First-principles data

CoAl(001) surface in P2_13, film 6.8 angstroms in thickness
functional: r²SCAN
density of states within about 0.2 eV of the Fermi level: 0.651 states/eV per atom
spin polarisation near the Fermi level: -35.89 %
largest spin moment on one atom: 1.390 μB

Ta3MoGa2C2 in P3m1
functional: HSE06
density of states within about 0.2 eV of the Fermi level: 0.321 states/eV per atom

NbIr(100) surface in Pmma, film 20.5 angstroms in thickness
functional: rev-vdW-DF2
density of states within about 0.2 eV of the Fermi level: 0.697 states/eV per atom

AgSb3(10-10) surface in R-3m, film 12.1 angstroms in thickness
functional: r²SCAN
density of states within about 0.2 eV of the Fermi level: 0.316 states/eV per atom

Y4Ag2InGa(11-20) surface in R-3m, film 10.2 angstroms in thickness
functional: LDA
density of states within about 0.2 eV of the Fermi level: 0.872 states/eV per atom

IrCo4Al5 in Cmmm, (010) surface, 10.1 Å film
functional: LDA
density of states within about 0.2 eV of the Fermi level: 0.622 states/eV per atom

PtCu2(11-20) surface in P-3m1, film 5.3 angstroms in thickness
functional: HSE06
density of states within about 0.2 eV of the Fermi level: 0.206 states/eV per atom

ZrTiSe2Te2 in Pm, freestanding sheet, 2L
functional: r2SCAN+D3(BJ)
density of states within about 0.2 eV of the Fermi level: 0.212 states/eV per atom

Ta5W4Cu(101) surface in P4/mmm, film 12.6 angstroms in thickness
functional: r2SCAN+SOC
density of states within about 0.2 eV of the Fermi level: 0.798 states/eV per atom

Ta4FePt in P4/mcc, (101) surface, 3.9 Å film
functional: r²SCAN
density of states within about 0.2 eV of the Fermi level: 0.878 states/eV per atom

Mg2ScPd2(10-11) surface in P-3m1, film 12.7 angstroms in thickness
functional: r2SCAN+SOC
density of states within about 0.2 eV of the Fermi level: 0.551 states/eV per atom

Rh4Co in C2/m, (001) surface, 11.2 Å film
functional: SOGGA
density of states within about 0.2 eV of the Fermi level: 1.700 states/eV per atom
spin polarisation near the Fermi level: -7.06 %
largest spin moment on one atom: 1.737 μB

TaNbAgS4 in P3m1
functional: r2SCAN+D3(BJ)
density of states within about 0.2 eV of the Fermi level: 0.388 states/eV per atom

YIr4Ge6(001) surface in I-42m, film 8.9 angstroms in thickness
functional: HSE06
density of states within about 0.2 eV of the Fermi level: 0.236 states/eV per atom

VSn2 in P6422, (0001) surface, 12.1 Å film
functional: PBEsol
remark: doubtful
density of states within about 0.2 eV of the Fermi level: 0.885 states/eV per atom
spin polarisation near the Fermi level: 10.36 %
largest spin moment on one atom: 2.245 μB

PdZrAs2(100) surface in P4/nmm, film 7.7 angstroms in thickness
functional: HSE06
density of states within about 0.2 eV of the Fermi level: 0.419 states/eV per atom